Simulation summary

formula & symmetry & theory & result \\
\hline
GdHg3 & P63/mmc & r²SCAN & volume-normalized absorption cross section of a small nanosphere in water (400–700 nm) 20 μm²/μm³; volume-normalized absorption cross section of a small nanosphere in water (700–1350 nm) 3.9 μm²/μm³ \\
Y₆Co₂Cu & Immm & r²SCAN & per-atom electron population of the occupied Y(4d) states 2.1; band center ε_4d − EF of occupied Y states -1.40 eV; per-atom electron population of the occupied Co(3d) states 7.9; band center ε_3d − EF of occupied Co states -1.74 eV; per-atom electron population of the occupied Cu(3d) states 9.7; band center ε_3d − EF of occupied Cu states -2.90 eV \\
V₂Ni₂Ga & Cmmm & r²SCAN & per-atom electron population of the occupied V(3d) states 4.0; band center ε_3d − EF of occupied V states -1.79 eV; per-atom electron population of the occupied Ni(3d) states 8.8; band center ε_3d − EF of occupied Ni states -2.27 eV; per-atom electron population of the occupied Ga(4s) states 1.1; band center ε_4s − EF of occupied Ga states -7.49 eV \\
Sr₂Pd₆AuGe & C2/m & r²SCAN & Sr-site Vzz 1.28 ×10²¹ V/m²; Sr-site field-gradient asymmetry parameter 0.05; magnitude of the Sr quadrupole coupling constant 9.46 MHz; maximum strontium nuclear quadrupole resonance (NQR) frequency 1.58 MHz; Ge-site Vzz -12.6 ×10²¹ V/m²; Ge-site field-gradient asymmetry parameter 0.25 \\
NH4CN7 & P21 & r2SCAN+rVV10 & per-atom electron population of the occupied C(2p) states 2.0; barycentre of the filled part of the C 2p band referenced to the valence band edge Ev -5.84 eV; per-atom electron population of the occupied H(1s) states 0.5; barycentre of the filled part of the H 1s band referenced to the valence band edge Ev -7.43 eV; per-atom electron population of the occupied N(2p) states 3.2; barycentre of the filled part of the N 2p band referenced to the valence band edge Ev -4.71 eV \\
Sc₄AsPS₂ & P2/m & r²SCAN & CIE 1976 lightness 59; CIE 1976 a* coordinate -2; yellowness (b*) -7; C* value in CIELAB color space 7 \\
Sc₂Re₃Al & P6₃/mmc & r²SCAN & ωp 4.39 eV; square root of the mean-square Fermi velocity 4.46 ×10⁵ m/s; product of resistivity and mean free path 12.0 ×10⁻¹⁶ Ω m²; smallest intraband plasma frequency 3.63 eV; maximum plasma frequency 4.72 eV; resistivity scaling figure of merit ρλ for the best axis 10.3 ×10⁻¹⁶ Ω m² \\
Na4Ga3Si3O12Br & P-43n & r²SCAN & Na-site Vzz 0.188 ×10²¹ V/m²; Na-site field-gradient asymmetry parameter 0.00; magnitude of the Na quadrupole coupling constant 0.472 MHz; maximum sodium nuclear quadrupole resonance (NQR) frequency 0.236 MHz; Ga-site Vzz -0.99 ×10²¹ V/m²; Ga-site field-gradient asymmetry parameter 0.00 \\
C₇H₅FeNO₅ & P2₁/c & r2SCAN+rVV10 shifted to the HSE06 gap & refractive index in the long-wavelength limit 2.14; ion-clamped dielectric constant 4.60; n at 589 nm 1.22; long-wavelength refractive-index anisotropy 0.772; Δn at 589 nm 0.780; E_onset (direct absorption, α = 1/μm) 1.54 eV \\
vanadomalayaite (CaVSiO₅) & - & r2SCAN+U & maximum integrated spin magnetization within an atomic sphere 0.79 μ_B; energy of the lowest competing magnetic order relative to the lowest altermagnetic order -6.2 meV per magnetic atom \\
CaPt2Ga4 & Pnma & r²SCAN & Ca 3d PDOS at EF (states/eV/Ca atom) 0.33; Pt 5d PDOS at EF (states/eV/Pt atom) 0.22; Ga 4s PDOS at EF (states/eV/Ga atom) 0.071; Ga 4p PDOS at EF (states/eV/Ga atom) 0.34 \\
C₁₄H₁₀O₅ & P1̄ & r2SCAN+rVV10 & formation energy -0.3 eV atom⁻¹ \\